* amorphous InGaZnO4 (a-InGaZnO4), O atom (bonded to 1 In, 1 Ga and 2 Zn at 1.86 to 2.18 Å), undefected host, quenched structure no. 3: r²SCAN (remark: such values missed their lab check; a learned potential made the glass) nuclear quadrupole coupling constant C_Q of ¹⁷O -2.04 MHz, η_Q 0.58